| crystal | case | method | remark | result |
|---|---|---|---|---|
| OH-terminated α-cristobalite SiO2(101) (single silanols, 4.9 OH/nm²) | reaction O-H* + MoO2Cl2 → O-MoO2Cl* + HCl at a full inhibitor layer of (dimethylamino)trimethylsilane (bound by SiMe3(NMe2) + H* → SiC3H9* + C2H7N; 2.5 per nm²), 1.63 nm² of surface per supercell | HSE06-D3(BJ)//r²SCAN+rVV10 | not checked against measurements | transition-state energy relative to the separated reactants 0.50 eV; ΔE‡ (from the adsorbed state) 1.04 eV; reaction energy to the adsorbed products, relative to the separated reactants -0.04 eV; reaction energy to the fully separated products, referenced to the separated reactants -0.09 eV |
| (0001) surface of ruthenium with all fcc hollow sites occupied by hydrogen atoms | reaction MoCl5 → MoCl4* + Cl*, 1.01 nm² of surface per supercell | optB88-vdW//r²SCAN+rVV10 | r2SCAN+rVV10 missed its lab check on barriers | transition-state energy relative to the separated reactants -0.38 eV |
| organosilicate glass (SiCOH) with CH3/Si = 2/3 (Si27C18O45H54 model) | reaction Si-CH3 + H2S → Si-SH + CH4 of one molecule with one Si-CH3 bond, arithmetic mean across 3 typical bonds | rev-vdW-DF2 on r²SCAN+rVV10 geometries | barely checked against measurements; the glass is a bond-switching model; probably about 0.2 eV too low, to judge by coupled cluster on molecules | reaction barrier measured from the free molecule and the empty glass 2.25 eV; E_act with respect to the molecule's most favorable state next to the bond 2.47 eV |
| bare Mo(110) | reaction MoOCl4 → MoCl4* + O* at a full inhibitor layer of 3-hexyne (bound by hexyne → C6H9* + ½ H2; 3.3 per nm²), 1.54 nm² cell | optB88-vdW//r²SCAN+rVV10 | not checked against measurements; from a constrained structure, not a true saddle | transition-state energy relative to the separated reactants -1.55 eV; ΔE_TS = E_TS(with inhibitor) − E_TS(without inhibitor), best site on each surface 4.05 eV |
| bare Pt(111) | reaction Ru(tmm)(CO)3 → Ru(tmm)(CO)2* + CO* (Ru(tmm)(CO)3 = tricarbonyl(trimethylenemethane)ruthenium) at a full inhibitor layer of trimethoxy(propyl)silane (bound by Si(nPr)(OMe)3 → SiC6H15O3* + ½ H2; 1.8 per nm²), less one molecule per cell,, 1.67 nm² cell | rev-vdW-DF2//r²SCAN+rVV10 | not checked against measurements | transition-state energy relative to the separated reactants -2.81 eV; ΔE‡ (from the adsorbed state) 0.33 eV; ΔE_TS = E_TS(with inhibitor) − E_TS(without inhibitor), best site on each surface 0.18 eV; reaction energy to the adsorbed products, relative to the separated reactants -3.06 eV |
| clean tungsten (110) surface | reaction HfCp(NMe2)3 → C11H22HfN3* + H* (by C-H scission; HfCp(NMe2)3 = (cyclopentadienyl)tris(dimethylamido)hafnium) at a full inhibitor layer of butylamine (bound by BuNH2 → C4H10N* + ½ H2; 6.1 per nm²), 1.48 nm² of surface per supercell | rev-vdW-DF2//r²SCAN+rVV10 | not checked against measurements; from a constrained structure, not a true saddle; the inhibitors move aside, over an unknown barrier | transition-state energy relative to the separated reactants 7.79 eV; ΔE‡ (from the adsorbed state) 8.31 eV; ΔE_TS = E_TS(with inhibitor) − E_TS(without inhibitor), best site on each surface 10.45 eV |
| amorphous Ta2O5 with 4.7 OH per nm² | reaction O-H* + Ru(EtCp)2 → O-Ru(EtCp)* + EtCpH (Ru(EtCp)2 = bis(ethylcyclopentadienyl)ruthenium) at a full inhibitor layer of butanethiol (bound by BuSH + OH* → C4H9S* + H2O; 3.1 per nm²), 1.27 nm² cell | ωB97M-V//r²SCAN+rVV10 | not checked against measurements; from a constrained structure, not a true saddle; one patch of a glass that a learned potential made; the slab has a lower form | transition-state energy relative to the separated reactants 0.67 eV; ΔE‡ (from the adsorbed state) 1.67 eV; ΔE_TS = E_TS(with inhibitor) − E_TS(without inhibitor), best site on each surface 0.42 eV |
| OH-terminated amorphous Al2O3 (7.2 OH nm⁻²) | reaction CoCp(CO)2 → Co(CO)2* + C5H5* (CoCp(CO)2 = dicarbonyl(cyclopentadienyl)cobalt), 1.11 nm² of surface per supercell | HSE06-D3(BJ)//r²SCAN+rVV10 | r2SCAN+rVV10 missed its lab check on barriers; a higher saddle may lie on the way; one patch of a glass that a learned potential made; other bonds change too; the saddle covers only part of the step; the slab has a lower form | transition-state energy relative to the separated reactants 1.18 eV |
| hydroxylated ZrO2(-111) in the monoclinic phase, with 4.5 bridging OH/nm² | reaction Ru(tmm)(CO)3 → Ru(tmm)(CO)2* + CO (Ru(tmm)(CO)3 = tricarbonyl(trimethylenemethane)ruthenium) at a full inhibitor layer of butylphosphonic acid (bound by BuPO3H2 + OH* → PC4H10O3* + H2O; 4.5 per nm²), 1.33 nm² of surface per supercell | ωB97M-V//r²SCAN+rVV10 | not checked against measurements; a surface atom is drawn up, over an unknown barrier; from a constrained structure, not a true saddle; the reference layer relaxed to a lower form | transition-state energy relative to the separated reactants 7.72 eV; ΔE‡ (from the adsorbed state) 8.41 eV; ΔE_TS = E_TS(with inhibitor) − E_TS(without inhibitor), best site on each surface 7.03 eV |
| bare TiN(100) | reaction Si2Cl6 → Si(SiCl3)Cl2* + Cl*, 1.16 nm² cell | RPBE//r²SCAN+rVV10 | r2SCAN+rVV10 missed its lab check on barriers; a lower path may exist; an unconfirmed saddle | transition-state energy relative to the separated reactants -0.27 eV |
| amorphous Si3N4 with surface densities of 4.3 NH2 and 4.3 NH per nm² | reaction N-H* + Mo(NtBu)2(NMe2)2 → N-Mo(NtBu)2(NMe2)* + HNMe2 (Mo(NtBu)2(NMe2)2 = bis(tert-butylimido)bis(dimethylamido)molybdenum) at a full inhibitor layer of acetylacetone (enol) (bound by Hacac + NH2* → C5H7O2* + NH3; 3.4 per nm²), less one molecule per cell,, 1.16 nm² of surface per supercell | HSE06-D3(BJ)//r²SCAN+rVV10 | not checked against measurements; from a constrained structure, not a true saddle; its edge-sharing tetrahedra may be unusually reactive; one patch of a glass that a learned potential made; the slab has a lower form | transition-state energy relative to the separated reactants 2.60 eV; ΔE_TS = E_TS(with inhibitor) − E_TS(without inhibitor), best site on each surface 3.10 eV |
| hydrogenated amorphous silicon carbonitride (SiCN:H) with 39% H (modelled as Si36N22C28H54) | reaction Si-H + NH3 → Si-NH2 + H2 of one molecule with one Si-H bond, at one 1.49 Å bond picked as typical, with the attacked Si bonded to 2 H and 2 C, and the leaving H to 1 Si | rev-vdW-DF2 on r²SCAN+rVV10 geometries | barely checked against measurements; the glass is a bond-switching model; probably about 0.2 eV too low, to judge by coupled cluster on molecules; includes a lasting rearrangement of the glass | reaction barrier measured from the free molecule and the empty glass 1.79 eV |